DFT results

RbCuSe4 in P212121 by DD-r2SCANH with spin-orbit coupling => DD-r²SCANH direct–fundamental gap difference Eg,dir − Eg 0.01 eV
CdAg2O4 in I41/amd, #141 by HSE06 hybrid DFT => phonon thermal conductivity along a at 300 K from the BTE with HSE06 force constants 22.63 W m-1 K-1, b-axis lattice thermal conductivity at 300 K (HSE06, phonon BTE) 22.63 W m-1 K-1, HSE06 κph(300 K) along the crystallographic c axis from the Peierls–Boltzmann equation 2.52 W m-1 K-1, Λ50 at 300 K (phonon BTE, HSE06) 41.2 nm, HSE06-BTE average κ_lat at 300 K with no isotope scattering 16.19 W m-1 K-1, relative contribution of four-phonon processes to the scattering of heat-carrying modes at 300 K, from the Boltzmann transport equation with HSE06 9.5 %
L12 Ni3Ge in Pm-3m by r2SCAN, quasi-harmonic to first order => average linear CTE at 300 K (r2SCAN) 12.3 ppm/°C, average linear thermal expansion coefficient from 300 to 1000 K calculated with r2SCAN 13.0 ppm/°C, average Grüneisen parameter at 300 K (r2SCAN) 2.19, r2SCAN thermal pressure coefficient at 300 K 7.71 MPa/K
Se5S in C2/c, #15, temperature: 600, bands: hse06, carriers: electrons, doping: 19 by strained cells' stresses (r2SCAN+rVV10) => longitudinal elastic constant supplied to AMSET 29 GPa
Ba3PbTe4 in Pmmm by HSE06 hybrid DFT => calculated smallest direct gap 2.21 eV
NaSrS in P4/nmm by r2SCAN meta-GGA => calculated Eg 0.0 eV
MoHf4N2 in I4/mmm, #139, spin-orbit: if heavy by Eliashberg theory (on r2SCAN's linear response, with PBEsol's spin-orbit correction) => r2SCAN superconducting coherence length in the clean limit, including any spin-orbit correction 10 nm, spread of the SC gap Δ(k) over the FS (r2SCAN, incl. any SOC correction) 79 %, λ⟨ω²⟩ (r2SCAN, with any SOC correction) 518 meV²
VSe in P63/mmc, (11-21) surface by r2SCAN meta-GGA (remark: may be polar) => E_surf 1.4 J/m²
Ga4NiCu9Li2S16 in Pm, #6 by r2SCAN meta-GGA => ρ 4.11 g/cm^3, signed distance to the hull of all other phases (positive above) 32 meV per atom, E_coh 3.78 eV/atom, Fermi-level density of states 0.48 per eV per atom
Sc3S4 in C2/m, #12 by r2SCAN+rVV10 => ρ 3.07 g/cm^3, signed distance to the hull of all other phases (positive above) 47 meV per atom, E_coh 5.74 eV/atom, Fermi-level density of states 0.38 per eV per atom
Zr2CaGe2B2O12 in R-3, #148, temperature: 300 by Boltzmann equation in PET-MAD, on a structure that the potential relaxed and DFT didn't => proportion of lattice thermal conductivity due to interband phonon tunnelling at 300 K (Boltzmann transport, machine-learned interatomic potential) 5.72 %, MLIP-BTE ratio of four-phonon to total scattering for heat-conducting modes at T = 300 K 3.6 %, phonon mean free path at 50% cumulative lattice thermal conductivity at 300 K (BTE, machine-learning potential) 34.1 nm, κph(300 K) along a from Boltzmann transport with a machine-learned force field 9.62 W m-1 K-1, MLIP-based phonon thermal conductivity in the b direction at 300 K from Boltzmann transport theory 9.62 W m-1 K-1, κL,c(300 K) from MLIP + phonon BTE 4.44 W m-1 K-1
W2NbGaZnO8 in Cmc21, #36 by HSE06 hybrid DFT => magnetic moment per atom 0.0 Bohr magnetons per atom
AlCr(BO3)2 in R-3, temperature: 300 by Boltzmann equation in r2SCAN+U (remark: without scattering by spins) => r2SCAN+U BTE lattice thermal conductivity κ_lat at 300 K, averaged over x, y and z 41.06 W m-1 K-1, r2SCAN+U phonon thermal conductivity at 300 K in the direction of poorest heat conduction 37.1 W m-1 K-1, κ_lat anisotropy ratio (max/min) at 300 K from BTE calculations using r2SCAN with a Hubbard U correction 1.16
Mg3InB5 in P-3m1 by r2SCAN meta-GGA => magnetic moment per atom 0.0 Bohr magnetons per atom
Al2Ca3SrSi6 in P-3m1, #164 by r2SCAN with the coupling to phonons => electronic heat capacity coefficient γel (r2SCAN functional) 14.86 mJ/(mol K²)
Ni2LiP2(0 0 1) surface in I4/mmm, #139, no spin by r2SCAN meta-GGA => E_surf 1.0 J/m²
MnAlSi in C2/c by r2SCAN+rVV10 => ρ 4.99 g/cm^3, E_coh 4.25 eV/atom
BeGeP2(1 1 0) surface in Pna21, #33 by r2SCAN meta-GGA (remark: may be polar) => E_surf 1.0 J/m²
Al6Ca3LiO12 in P63mc, #186 by r2SCAN meta-GGA => formation energy -3.1 eV/atom
SrBe4ZrO7 in P63mc by r2SCAN meta-GGA => magnetic moment per atom 0.0 Bohr magnetons per atom
Mn2Pb7Si6O21 in R32, #155 by r2SCAN meta-GGA => magnetic moment per atom 0.0 Bohr magnetons per atom
Tm3As2S3 in I4/mmm, #139 by the free ion's multiplets => free-ion μ_eff of the f ion at 300 K 7.6 μB
ThPb5K3F17 in Pm, #6 by r2SCAN meta-GGA => modulus of elasticity in shear 19 GPa, Young's modulus E 51 GPa
Pd2TiO6 in C2/m by HSE06 hybrid DFT => calculated Eg 2.4 eV
Be18CuBSe20 in P-42m, #111, temperature: 300 by Boltzmann equation in r2SCAN => average lattice thermal conductivity at 300 K (r2SCAN) 37.6 W m-1 K-1, worst-direction phonon thermal conductivity kph at 300 K (Boltzmann transport, r2SCAN) 25.35 W m-1 K-1, max/min LTC anisotropy at 300 K (DFT-r2SCAN + BTE) 1.72, ⟨Γ/ω⟩ (phonon BTE, r2SCAN, 300 K) 0.28 %
W29Si40Bi8As2 in P4/mmm, #123, gap: HSE06, wavelength: 365, period: 100, width: 30, height: 150 by r2SCAN, with independent particles => film refractive index at 365 nm 3.27, k_film(365 nm) 2.17
Al2Li6Si in P-3m1, #164 by DFT (PBEsol) => average volume per atom 15 Å³ per atom
Cu2Ge2AsP3 in Pmn21 by r2SCAN meta-GGA => bulk modulus 88 GPa
Ti2Cs3O2Br7 in Cmcm, #63 by r2SCAN meta-GGA => calculated Kane energy at the minimum direct band gap 0.00 eV
Cr2MoNd3B12(0 1 1) surface in C2/m, #12 by r2SCAN meta-GGA => workfunction 3.6 eV
CrFeBaRb2O8 in R3m, #160 by r2SCAN meta-GGA => line separation of the ⁵⁷Fe quadrupole doublet 0.07 mm/s
Fe3Al in I4/mmm by r2SCAN meta-GGA => magnetic moment per atom 1.8 Bohr magnetons per atom; vs experimental value: Fe3Al (Fm-3m): saturation moment per atom = 1.3 μB